[r2SCAN+rVV10] KInTe2 (space group I4/mcm), (110) surface, ending in half a plane of K over Te: displacement of surface potassium atoms away from the middle of the slab = -0.32 Å
[r²SCAN] 2-MnP4 (space group P-1), (010) surface, ending in P over P and Mn: displacement of surface phosphorus atoms away from the middle of the slab = -0.05 Å
[r²SCAN] (114) Al₅Mn₃ surface (space group I4/mmm), Al5Mn3-terminated, with Al5Mn3 beneath: displacement of surface aluminum atoms away from the middle of the slab = 0.12 Å
[r²SCAN] (11-22) Ga₃Sc₅ surface (space group P6₃/mcm), Ga-terminated, with 2 Sc beneath: displacement of surface gallium atoms away from the middle of the slab = -0.36 Å